an extra Co atom in hydrogenated amorphous carbon (a-C:H) with 36% H, charge 0, mean over cells
functional: r²SCAN+rVV10 on r²SCAN geometries
remark: not checked against measurements; the glass is a bond-switching model; charge or spin leaves the guest in some cells; the glass settles at the lowest site, which raises the barrier; a lower path may be missing
effective migration barrier over 10 Å, measured from the lowest site: 2.62 eV

tin interstitial in amorphous LaAlO3, q = +2, cell-to-cell mean
functional: r²SCAN+rVV10 on r²SCAN geometries
remark: not checked against measurements; a learned potential made the glass; a lower path may be missing
effective migration barrier over 10 Å, measured from the lowest site: 3.10 eV

gold interstitial in amorphous Si3N4, q = +1, cell-to-cell mean
functional: r²SCAN
remark: not checked against measurements; a learned potential made the glass; the guest binds to a flaw of the glass in some cells; a lower path may be missing
effective migration barrier over 10 Å, measured from the lowest site: 3.87 eV

iridium interstitial in amorphous CaMgSi2O6, q = 0, cell-to-cell mean
functional: DD-PBE0 on r²SCAN geometries
remark: not checked against measurements; a learned potential made the glass
effective migration barrier over 10 Å, measured from the lowest site: 2.59 eV

cobalt interstitial in amorphous Y2Si2O7, q = 0, cell-to-cell mean
functional: r²SCAN+rVV10 on r²SCAN geometries
remark: not checked against measurements; a learned potential made the glass
effective migration barrier over 10 Å, measured from the lowest site: 1.80 eV

extra tin atom in amorphous SiO2 with an OH content of one group per six Si atoms, q = 0, cell-to-cell mean
functional: HSE06 on r²SCAN geometries
remark: not checked against measurements; the glass is a bond-switching model; a lower path may be missing
effective migration barrier over 10 Å, measured from the lowest site: 2.61 eV

indium interstitial in amorphous Zr2Al2O7, q = +3, cell-to-cell mean
functional: DD-PBE0 on r²SCAN geometries
remark: not checked against measurements; a learned potential made the glass; a lower path may be missing
effective migration barrier over 10 Å, measured from the lowest site: 3.88 eV

interstitial La solute atom in hydrogenated amorphous silicon carbonitride SiCN:H (21% H), q = +1, cell-to-cell mean
functional: r²SCAN
remark: not checked against measurements; the glass is a bond-switching model; the guest binds to a flaw of the glass in some cells; a lower path may be missing; the glass settles at the lowest site, which raises the barrier
effective migration barrier over 10 Å, measured from the lowest site: 4.22 eV

an extra Rh atom in amorphous SiBCN with 8% H, charge 0, mean over cells
functional: HSE06 on r²SCAN geometries
remark: not checked against measurements; the glass is a bond-switching model; the guest binds to a flaw of the glass in some cells; charge or spin leaves the guest in some cells; may be too low, as a lower state was found
effective migration barrier over 10 Å, measured from the lowest site: 2.58 eV

one Ir interstitial in organosilicate glass (SiCOH) with one CH3 per Si, q = 0, cell-to-cell mean
functional: r²SCAN
remark: not checked against measurements; the glass is a bond-switching model; a saddle is unconfirmed
effective migration barrier over 10 Å, measured from the lowest site: 2.38 eV

an extra K atom in hydrogenated amorphous silicon carbide (SiC:H) with 42% H, charge +1, mean over cells
functional: PBEsol on r²SCAN geometries
remark: not checked against measurements; the glass is a bond-switching model
effective migration barrier over 10 Å, measured from the lowest site: 1.34 eV

excess Ge atom in a SiC:H dielectric with 42% H, q = 0, cell-to-cell mean
functional: DD-PBE0 on r²SCAN geometries
remark: not checked against measurements; the glass is a bond-switching model; an electronic state is unsure
effective migration barrier over 10 Å, measured from the lowest site: 3.44 eV

lanthanum interstitial in amorphous HfSiO4, q = +3, cell-to-cell mean
functional: HSE06 on r²SCAN geometries
remark: not checked against measurements; a learned potential made the glass; a lower path may be missing; the glass settles at the lowest site, which raises the barrier
effective migration barrier over 10 Å, measured from the lowest site: 3.29 eV

extra Sc atom in porous organosilicate glass (SiCOH) with two methyl groups to three Si, q = +1, cell-to-cell mean
functional: HSE06 on r²SCAN geometries
remark: not checked against measurements; the glass is a bond-switching model; a lower path may be missing; a saddle is unconfirmed
effective migration barrier over 10 Å, measured from the lowest site: 3.13 eV

gold interstitial in amorphous InGaZnO4, q = +1, cell-to-cell mean
functional: DD-PBE0 on r²SCAN geometries
remark: not checked against measurements; a learned potential made the glass
effective migration barrier over 10 Å, measured from the lowest site: 2.47 eV

interstitial Mn in a-SiN:H with 20 at.% H, q = 0, cell-to-cell mean
functional: r²SCAN
remark: not checked against measurements; the glass is a bond-switching model; a lower path may be missing; the guest binds to a flaw of the glass in some cells
effective migration barrier over 10 Å, measured from the lowest site: 2.58 eV